Simulation summary

Task: estimate the r²SCAN result for Al2O3–La2O3 glass (63 mol% Al2O3, 37 mol% La2O3) (remark: a learned potential made the glass).
Answer: ε(0) 15.1

Q: What does r2SCAN with HSE06's shift give for Sn10Ge26Se64 glass (at.%) (remark: a learned potential made the glass; this method failed a lab check: Tauc gap, between like materials)?
A: The calculated optical band gap (Tauc) is 1.29 eV.

Q: What does r²SCAN give for Ge24As37Se39 glass (at.%) (remark: a learned potential made the glass)?
A: The ε(0) is 12.7.

Task: estimate the r2SCAN+rVV10 result for Hf0.91Zr0.09O1.8N0.14 glass (remark: a learned potential made the glass).
Answer: volumetric mass density 9.253 g/cm3, Young modulus 154 GPa, average coordination number of the cations 6.36, mean nearest-neighbour bond distance 2.115 Å and energy of formation ΔEf -3.57 eV per atom

Task: estimate the r²SCAN result for Hf0.51Al0.49O0.95N0.54 glass (remark: a learned potential made the glass).
Answer: ε(0) 16.9

Task: estimate the r2SCAN with HSE06's shift result for Ge9Sb17Te10Se64 glass (at.%) (remark: a learned potential made the glass; this method failed a lab check: Tauc gap, between like materials).
Answer: calculated optical band gap (Tauc) 1.29 eV

Q: What does r2SCAN+rVV10 give for amorphous Zr81Hf14Si5 oxynitride with 35% N (remark: a learned potential made the glass)?
A: The volumetric mass density is 5.993 g/cm3, the Young modulus is 145 GPa, the average coordination number of the cations is 5.97, the mean nearest-neighbour bond distance is 2.132 Å and the energy of formation ΔEf is -2.88 eV per atom.

Q: What does r²SCAN give for amorphous Si60La40 oxide (remark: a learned potential made the glass)?
A: The per-atom formation energy is -3.267 eV per atom.

Q: What does r2SCAN+rVV10 give for As49Se51 glass (at.%) (remark: a learned potential made the glass)?
A: The volumetric mass density is 4.468 g/cm3, the Young modulus is 17.0 GPa, the average coordination number is 2.49, the mean nearest-neighbour bond distance is 2.439 Å and the energy of formation ΔEf is -0.0184 eV per atom.

Q: What does r²SCAN give for Zr0.58Al0.42O1.63N0.1 glass (remark: a learned potential made the glass)?
A: The ε(0) is 18.0.

Q: What does r2SCAN+rVV10 give for Al2O3–La2O3 glass (66 mol% Al2O3, 34 mol% La2O3) (remark: a learned potential made the glass)?
A: The volumetric mass density is 4.562 g/cm3, the Young modulus is 112 GPa, the average coordination number of the cations is 5.38, the mean nearest-neighbour bond distance is 2.133 Å and the energy of formation ΔEf is -3.43 eV per atom.

Q: What does r2SCAN with HSE06's shift give for amorphous As39Se61 (remark: a learned potential made the glass)?
A: The n(1550 nm) is 2.952.

Task: estimate the r2SCAN with HSE06's shift result for amorphous Si37Ge23Te40 (remark: a learned potential made the glass; this method failed a lab check: Tauc gap, between like materials).
Answer: calculated optical band gap (Tauc) 0.782 eV

Q: What does r2SCAN with HSE06's shift give for amorphous silicon yttrium oxynitride (Y/(Si+Y) = 0.12, N/(N+O) = 0.79) (remark: a learned potential made the glass)?
A: The calculated optical band gap (Tauc) is 4.52 eV and the n(633 nm) is 1.993.

Task: estimate the r2SCAN with HSE06's shift result for amorphous Y52Ti48 oxide (remark: a learned potential made the glass).
Answer: calculated optical band gap (Tauc) 4.58 eV and n(633 nm) 2.139

Q: What does r²SCAN give for Ge50As19Se31 glass (at.%) (remark: a learned potential made the glass)?
A: The ε(0) is 20.2.

Q: What does r2SCAN+rVV10 give for Ge11Sb24Te40S25 glass (at.%) (remark: a learned potential made the glass)?
A: The volumetric mass density is 4.941 g/cm3, the Young modulus is 18.8 GPa, the average coordination number is 2.54, the mean nearest-neighbour bond distance is 2.639 Å and the energy of formation ΔEf is -0.0789 eV per atom.

Task: estimate the r2SCAN with HSE06's shift result for amorphous Si60H40 at 1.854 g/cm³ (remark: a learned potential made the glass; this method failed a lab check: refractive index).
Answer: n(633 nm) 3.195

Q: What does r2SCAN with HSE06's shift give for B0.6Mg0.22Si0.18O1.08N0.27 glass (remark: a learned potential made the glass)?
A: The calculated optical band gap (Tauc) is 6.18 eV and the n(633 nm) is 1.601.

Q: What does r²SCAN give for non-crystalline Co68Al16P16 (at.%) (remark: a learned potential made the glass)?
A: The volumetric mass density is 7.249 g/cm3, the average coordination number is 12.1, the mean nearest-neighbour bond distance is 2.513 Å and the energy of formation ΔEf is -0.181 eV per atom.

Q: What does r2SCAN+rVV10 give for Si0.6Al0.4O0.92N0.59 glass (remark: a learned potential made the glass)?
A: The volumetric mass density is 2.889 g/cm3, the Young modulus is 163 GPa, the average coordination number of the cations is 4.15, the mean nearest-neighbour bond distance is 1.753 Å and the energy of formation ΔEf is -2.23 eV per atom.

Task: estimate the r2SCAN with HSE06's shift result for amorphous Sn45Mg26In18Ga11 oxide (remark: a learned potential made the glass).
Answer: n(633 nm) 1.967

Task: estimate the r²SCAN result for amorphous Co77Nb14Ta9 (remark: a learned potential made the glass).
Answer: volumetric mass density 9.976 g/cm3, average coordination number 12.5, mean nearest-neighbour bond distance 2.611 Å and energy of formation ΔEf 0.0646 eV per atom

Task: estimate the r2SCAN+rVV10 result for Zr0.38Al0.37Y0.25O1.13N0.38 glass (remark: a learned potential made the glass).
Answer: volumetric mass density 4.696 g/cm3, Young modulus 138 GPa, average coordination number of the cations 5.45, mean nearest-neighbour bond distance 2.103 Å and energy of formation ΔEf -3.02 eV per atom